Computed values

amorphous InGaZnO$_{4}$ (a-InGaZnO$_{4}$), O atom (bonded to 1 In, 1 Ga and 2 Zn; to 1 In, 2 Ga and 1 Zn without the defect; 3.55 Å from the defect) at interstitial H (charge +1; as a hydroxyl; nearest metals Ga at 2.5 Å, In at 2.6 Å, In at 2.7 Å, In at 2.9 Å and Ga at 2.9 Å) by LAK on r2SCAN geometries (remark: such values missed their lab check; a learned potential made the glass; includes a lasting rearrangement of the glass; the sign means little, as η is near 1) => quadrupole coupling C_Q of ¹⁷O -2.30 MHz